We ran r2SCAN on an In atom (bonded to 5 O; to 4 O without the defect; 3.80 Å from the defect) at an O vacancy (charge +2; the missing O was bonded to 3 In; nearest metals In at 2.2 Å, In at 2.3 Å, In at 2.6 Å, Ga at 3.3 Å and Zn at 3.7 Å) in amorphous InGaZnO4 of low density (4.75 g/cm³) (remark: such values missed their lab check, which had only other elements; a learned potential made the glass; includes a lasting rearrangement of the glass) and found that its ¹¹⁵In quadrupole coupling C_Q (eQV_zz/h) is 161 MHz and its quadrupolar asymmetry parameter η_Q is 0.54.